Q: What does r2SCAN + Boltzmann transport with a constant mean free path give for tetragonal scandium rhodium gallium boride (Sc$_2$Rh$_5$GaB$_2$) [P4/mbm, tetragonal] (r2SCAN structure) (remark: not checked against measurements)?
A: The Δρ$_⊥$/ρ$_0$ (orbital, averaged over three axes, Bλ = 100 T·nm) is 3.0 %, the Δρ$_⊥$/ρ$_0$ (orbital, averaged over three axes, Bλ = 1000 T·nm) is 71 %, the orbital magnetoresistance with field parallel to current (average of three axes, B times mean free path = 100 T nm) is 1.6 % and the orbital magnetoresistance with field parallel to current (average of three axes, B times mean free path = 1000 T nm) is 36 %.

Task: estimate the HSE06 + Boltzmann transport with a constant mean free path result for orthorhombic intermetallic YNiAl$_3$ [Pnma, orthorhombic] (r2SCAN structure, axes b < a < c) (remark: not checked against measurements).
Answer: Δρ$_⊥$/ρ$_0$ (orbital, averaged over three axes, Bλ = 100 T·nm) 2.0 %, Δρ$_⊥$/ρ$_0$ (orbital, averaged over three axes, Bλ = 1000 T·nm) 44 %, orbital magnetoresistance with field parallel to current (average of three axes, B times mean free path = 100 T nm) 0.66 % and orbital magnetoresistance with field parallel to current (average of three axes, B times mean free path = 1000 T nm) 12 %

Q: What does r2SCAN + spin-orbit coupling + Boltzmann transport with a constant mean free path give for MoP2 [Cmc21] (r2SCAN structure, axes a < c < b) (remark: not checked against measurements)?
A: The Δρ$_⊥$/ρ$_0$ (orbital, averaged over three axes, Bλ = 100 T·nm) is 0.48 %, the Δρ$_⊥$/ρ$_0$ (orbital, averaged over three axes, Bλ = 1000 T·nm) is 27 %, the orbital magnetoresistance with field parallel to current (average of three axes, B times mean free path = 100 T nm) is 0.073 % and the orbital magnetoresistance with field parallel to current (average of three axes, B times mean free path = 1000 T nm) is 3.9 %.

Q: What does r2SCAN + Boltzmann transport with a constant mean free path give for La3ZrSb5 [P63/mcm] (r2SCAN structure) (remark: not checked against measurements; without dispersion, so weakly bound layers or chains may lie too far apart)?
A: The Δρ$_⊥$/ρ$_0$ (orbital, averaged over three axes, Bλ = 100 T·nm) is 4.1 %, the Δρ$_⊥$/ρ$_0$ (orbital, averaged over three axes, Bλ = 1000 T·nm) is 55 %, the orbital magnetoresistance with field parallel to current (average of three axes, B times mean free path = 100 T nm) is 2.6 % and the orbital magnetoresistance with field parallel to current (average of three axes, B times mean free path = 1000 T nm) is 27 %.

Task: estimate the HSE06 + Boltzmann transport with a constant mean free path result for tetragonal intermetallic Zr$_2$Ni$_2$Sn [P4/mbm, tetragonal] (r2SCAN structure) (remark: not checked against measurements).
Answer: Δρ$_⊥$/ρ$_0$ (orbital, averaged over three axes, Bλ = 100 T·nm) 1.1 %, Δρ$_⊥$/ρ$_0$ (orbital, averaged over three axes, Bλ = 1000 T·nm) 40 %, orbital magnetoresistance with field parallel to current (average of three axes, B times mean free path = 100 T nm) 0.70 % and orbital magnetoresistance with field parallel to current (average of three axes, B times mean free path = 1000 T nm) 20 %

Task: estimate the r2SCAN + Boltzmann transport with a constant mean free path result for FeSi-type ZrSb (r2SCAN structure) (remark: not checked against measurements).
Answer: Δρ$_⊥$/ρ$_0$ (orbital, averaged over three axes, Bλ = 100 T·nm) 0.73 %, Δρ$_⊥$/ρ$_0$ (orbital, averaged over three axes, Bλ = 1000 T·nm) 25 %, orbital magnetoresistance with field parallel to current (average of three axes, B times mean free path = 100 T nm) 0.15 % and orbital magnetoresistance with field parallel to current (average of three axes, B times mean free path = 1000 T nm) 3.6 %

Q: What does HSE06 + Boltzmann transport with a constant mean free path give for tetragonal intermetallic Zr$_5$Ni$_4$Al [P4/m, tetragonal] (r2SCAN structure) (remark: not checked against measurements)?
A: The Δρ$_⊥$/ρ$_0$ (orbital, averaged over three axes, Bλ = 100 T·nm) is 1.3 %, the Δρ$_⊥$/ρ$_0$ (orbital, averaged over three axes, Bλ = 1000 T·nm) is 34 %, the orbital magnetoresistance with field parallel to current (average of three axes, B times mean free path = 100 T nm) is 0.63 % and the orbital magnetoresistance with field parallel to current (average of three axes, B times mean free path = 1000 T nm) is 11 %.

Q: What does HSE06 + Boltzmann transport with a constant mean free path give for tetragonal intermetallic YPd$_5$Al$_2$ [I4/mmm, tetragonal] (r2SCAN structure) (remark: not checked against measurements)?
A: The Δρ$_⊥$/ρ$_0$ (orbital, averaged over three axes, Bλ = 100 T·nm) is 0.81 %, the Δρ$_⊥$/ρ$_0$ (orbital, averaged over three axes, Bλ = 1000 T·nm) is 30 %, the orbital magnetoresistance with field parallel to current (average of three axes, B times mean free path = 100 T nm) is 0.30 % and the orbital magnetoresistance with field parallel to current (average of three axes, B times mean free path = 1000 T nm) is 10 %.

Q: What does LAK + Boltzmann transport with a constant mean free path give for BaNi2P2 [I4/mmm] (r2SCAN structure) (remark: not checked against measurements)?
A: The Δρ$_⊥$/ρ$_0$ (orbital, averaged over three axes, Bλ = 100 T·nm) is 0.96 %, the Δρ$_⊥$/ρ$_0$ (orbital, averaged over three axes, Bλ = 1000 T·nm) is 34 %, the orbital magnetoresistance with field parallel to current (average of three axes, B times mean free path = 100 T nm) is 0.25 % and the orbital magnetoresistance with field parallel to current (average of three axes, B times mean free path = 1000 T nm) is 10 %.

Q: What does HSE06 + Boltzmann transport with a constant mean free path give for rhombohedral potassium zirconium sulfide (KZrS$_2$) [R-3m, rhombohedral] (r2SCAN structure) (remark: not checked against measurements; the lattice has imaginary phonons at 295 K in one or more functionals)?
A: The Δρ$_⊥$/ρ$_0$ (orbital, averaged over three axes, Bλ = 100 T·nm) is 0.26 %, the Δρ$_⊥$/ρ$_0$ (orbital, averaged over three axes, Bλ = 1000 T·nm) is 19 %, the orbital magnetoresistance with field parallel to current (average of three axes, B times mean free path = 100 T nm) is 0.076 % and the orbital magnetoresistance with field parallel to current (average of three axes, B times mean free path = 1000 T nm) is 6.0 %.

Q: What does PBEsol + Boltzmann transport with a constant mean free path give for hexagonal intermetallic Zr$_4$Al$_3$ [P6/mmm, hexagonal] (r2SCAN structure) (remark: not checked against measurements)?
A: The Δρ$_⊥$/ρ$_0$ (orbital, averaged over three axes, Bλ = 100 T·nm) is 2.0 %, the Δρ$_⊥$/ρ$_0$ (orbital, averaged over three axes, Bλ = 1000 T·nm) is 60 %, the orbital magnetoresistance with field parallel to current (average of three axes, B times mean free path = 100 T nm) is 0.66 % and the orbital magnetoresistance with field parallel to current (average of three axes, B times mean free path = 1000 T nm) is 13 %.

Task: estimate the r2SCAN + spin-orbit coupling + Boltzmann transport with a constant mean free path result for cubic intermetallic Ni$_2$NbAl [Fm-3m, cubic] (r2SCAN structure) (remark: not checked against measurements; the lattice has imaginary phonons at 295 K in one or more functionals).
Answer: Δρ$_⊥$/ρ$_0$ (orbital, averaged over three axes, Bλ = 100 T·nm) 0.62 %, Δρ$_⊥$/ρ$_0$ (orbital, averaged over three axes, Bλ = 1000 T·nm) 36 %, orbital magnetoresistance with field parallel to current (average of three axes, B times mean free path = 100 T nm) 0.25 % and orbital magnetoresistance with field parallel to current (average of three axes, B times mean free path = 1000 T nm) 5.2 %